Calculated properties

We ran r²SCAN+rVV10 on Ni(ClO4)2 in R-3 (evaluated at temperature T = 300 K) and found that its median speed (heat carriers along the worst direction) is 1.3 km/s and its median lifetime (heat carriers along the worst direction) is 4.0 ps. When amorphous Zr–Cu–Ti–B (53 at.% Zr, 13 at.% Cu, 6 at.% Ti and 28 at.% B) is calculated with r2SCAN (remark: a learned potential made the glass; the density missed its lab check), the mean coordination by solid-angle shells is 11.440 and the mean bond length by solid-angle shells is 2.835 Å. When K3Bi3TiS8 in R-3m is calculated with r²SCAN+rVV10 shifted to the HSE06 gap, the direct absorption at 589 nm is 50 per μm. When Ti3W(PO4)6 in R3 (at 300 K) is calculated with r2SCAN, the frequency below which heat is carried in 100 nm grains (50%) is 90 cm-1 and the frequency below which heat is carried in 100 nm grains (90%) is 330 cm-1. When Sr2PtGa3 in P63/mmc is calculated with r2SCAN, the field gradient Vzz (Pt) is -4.00 ×10²¹ V/m² and the field gradient's asymmetry (Pt) is 0.00. We ran r2SCAN on TiRhPtGa in I-4m2 and found that its field gradient Vzz (Pt) is 0.18 ×10²¹ V/m² and its field gradient's asymmetry (Pt) is 0.00. When Y3CuGeS7 in P63 is calculated with r²SCAN + SOC, the undoped Seebeck coefficient (900 K) is -696 μV/K. We ran r²SCAN+rVV10 on Cs2HgNbBr6 in R-3m and found that its mean Bader basin volume (Cs) is 38.3 Å³, its mean Bader basin volume (Hg) is 43.9 Å³, its mean Bader basin volume (Nb) is 13.3 Å³ and its mean Bader basin volume (Br) is 37.2 Å³. When Tm on InAlP2(001) is calculated with r²SCAN with HSE06 band edges (remark: this method failed a lab check: a barrier's change between two contacts on one III–V crystal; this method failed a lab check: a barrier's change between two nitrides or other such compounds on Si or Ge; 4f levels left out), the electron barrier is 0.49 eV and the hole barrier is 1.75 eV. When Ba6Rh2PdAu in R3 is calculated with r2SCAN, the field gradient Vzz (Au) is -12.0 ×10²¹ V/m² and the field gradient's asymmetry (Au) is 0.00. When tetragonal ZrO2 (001) covered by tetragonal Bi2OS2 (001) is calculated with r²SCAN+rVV10 with HSE06 band edges, the valence offset (film less substrate) is 3.23 eV and the conduction offset (film less substrate) is -1.80 eV. When C4H12F3FeN2O4S in P-1 is calculated with r²SCAN + SOC, the magnetic anisotropy constant is 0.039 MJ/m³ and the magnetic anisotropy energy is 0.055 meV per magnetic atom. We ran r²SCAN with HSE06 band edges on F_i in K2LiGaF6 in Fm-3m (defect formation energy minimized over growth conditions) and found that its formation energy with Fermi level in mid gap is 1.34 eV. We ran r²SCAN with HSE06 band edges on Si_V in SrSnV2O8 in C2/c and found that its transition level above valence band (+1/0) is 0.46 eV. When V_F in Ba2Ti4O9F2 in C2/m is calculated with DD-RSH-CAM (remark: further charges may be stable), the transition level below conduction band (+1/0) is 0.40 eV. When the 193Ir nuclear gamma resonance (NGR) spectrum of Sr2Ir2GaSi in P4mm is calculated with r2SCAN, the quadrupole splitting (Ir) is 2.27 mm/s, the field gradient Vzz (Ir) is 14.3 ×10²¹ V/m² and the field gradient's asymmetry (Ir) is 0.44. We ran r2SCAN on TiV2Ru3 in P4/mmm and found that its states at the Fermi level per eV per atom of its element (Ti 3d) is 0.44, its states at the Fermi level per eV per atom of its element (V 3d) is 1.24 and its states at the Fermi level per eV per atom of its element (Ru 4d) is 0.35. We ran r2SCAN on quadruple perovskite CaCu3Ti4O12 (evaluated at temperature T = 300 K) and found that its four phonon percent of heat carrying phonons scattering is 10 and its tunnelling percent of conductivity is 17. When the 193Ir nuclear gamma resonance (NGR) spectrum of Mg2FeIrO6 in R3 is calculated with r2SCAN, the quadrupole splitting (Ir) is 3.06 mm/s, the field gradient Vzz (Ir) is 19.8 ×10²¹ V/m² and the field gradient's asymmetry (Ir) is 0.03. We ran r2SCAN on Ba(SCN)Cl in P21/m (evaluated at temperature T = 300 K) and found that its frequency below which heat is carried in 100 nm grains (90%) is 118 cm-1. We ran r²SCAN + SOC on ScSbTe3 in Pnma (remark: The undoped crystal's own electrons and holes change the coefficient by 10 μV/K or more up to 10¹⁸ per cm³ at 600 K and up to 10¹⁹ at 900 K, and the second set's often at heavier doping and lower temperature too. Those values hang on the gap, and on giving electrons and holes the same relaxation time. r2SCAN usually makes a gap too narrow. HSE06 gives these bands a gap of 0.95 eV) and found that its undoped Seebeck coefficient (a, 300 K) is 537 μV/K and its undoped Seebeck coefficient (b, 300 K) is -250 μV/K. We ran r²SCAN with HSE06 band edges on Ta on Mo's site in MoO3 in Pna21 (in the growth that favours it most) and found that its formation energy with Fermi level at valence band top (charge +2) is -0.96 eV. When 1L-MoO3/1L-HfSe3 is calculated with r²SCAN+rVV10 with HSE06 band edges (remark: unreliable, as it has next to no gap), the electron barrier from the lower sheet into the upper is -0.624 eV. We ran r2SCAN on Sr2Pd3Au4 in Fmmm and found that its quadrupole coupling size (Au) is 263 MHz and its highest NQR line (Au) is 132 MHz.